Simulation summary

transition-state theory on RPBE//r2SCAN+rVV10 predicts that the reaction GeH3SiH3(g) → GeH2SiH3* + H* (dissociative adsorption; GeH2SiH3 goes to the Ge rest atom and H to the Ge adatom) at an adatom and the nearest rest atom (bare Ge and bare Ge) on clean Ge(111)-2×2 with adatoms (1.66 nm² cell) (remark: r2SCAN+rVV10 missed its lab check on barriers; a lower path may exist) has a log10 of the rate of crossing the barrier in s⁻¹ (from the gas at 1 Torr, per free site, 300 °C) of -9.1, a log10 of the rate of crossing the barrier in s⁻¹ (from the gas at 1 Torr, per free site, 400 °C) of -7.5 and a log10 of the rate of crossing the barrier in s⁻¹ (from the gas at 1 Torr, per free site, 500 °C) of -6.4.

transition-state theory on r2SCAN+rVV10 predicts that the etch step (*O)2SiF2 + CF3(g) → (*O)SiF2(CF3) + *O• (CF3• breaking the Si-O back bond, from the Si side) on low quartz SiO2(0001) with 9.7 F per square nanometre (cell area 1.44 nm²) (remark: this method missed its lab check on barriers; semilocal DFT tends to lower or remove radicals' barriers) has a log10 of the rate of crossing the barrier in s⁻¹ (from the gas at 1 Torr, per free site, 25 °C) of -42.3, a log10 of the rate of crossing the barrier in s⁻¹ (from the gas at 1 Torr, per free site, 250 °C) of -23.6, a log10 of the rate of crossing the barrier in s⁻¹ (from the gas at 1 Torr, per free site, 600 °C) of -13.4, a log10 of the rate constant of crossing the barrier in s⁻¹ (from the adsorbed state, 25 °C) of -35.0 and a log10 of the rate constant of crossing the barrier in s⁻¹ (from the adsorbed state, 250 °C) of -15.2.

transition-state theory on HSE06-D3(BJ)//r2SCAN+rVV10 predicts that the reaction SnCl2(g) + H* → SnHCl2* (insertion in a surface bond) at a surface Si atom on hydrogen-covered (111) surface of silicon (simulation cell of area 1.15 nm²) (remark: not checked against measurements) has a log10 of the rate of crossing the barrier in s⁻¹ (from the gas at 1 Torr, per free site, 400 °C) of -5.2, a log10 of the rate of crossing the barrier in s⁻¹ (from the gas at 1 Torr, per free site, 600 °C) of -3.6, a log10 of the rate of crossing the barrier in s⁻¹ (from the gas at 1 Torr, per free site, 800 °C) of -2.6, a log10 of the rate of crossing the barrier in s⁻¹ (from the gas at 1 Torr, per free site, 1000 °C) of -1.9, a log10 of the rate constant of crossing the barrier in s⁻¹ (from the adsorbed state, 400 °C) of 1.4 and a log10 of the rate constant of crossing the barrier in s⁻¹ (from the adsorbed state, 600 °C) of 3.9.

transition-state theory on HSE06-D3(BJ)//r2SCAN+rVV10 with a ωB97M-V cluster correction gives the etch step (*N)SiF3 + H(g) → *N• + SiHF3(g) (H• breaking the last Si-N back bond, from the Si side; once the site has reacted with 2 HF) on β-Si3N4(0001) with 6.0 F and 6.0 NH per nm² (1.50 nm² cell) (remark: r2SCAN+rVV10 missed its lab check on barriers; a lower path may exist; semilocal DFT tends to lower or remove radicals' barriers) a log10 of the rate of crossing the barrier in s⁻¹ (from the gas at 1 Torr, per free site, 25 °C) of -15.0, a log10 of the rate of crossing the barrier in s⁻¹ (from the gas at 1 Torr, per free site, 250 °C) of -6.6 and a log10 of the rate of crossing the barrier in s⁻¹ (from the gas at 1 Torr, per free site, 600 °C) of -2.1.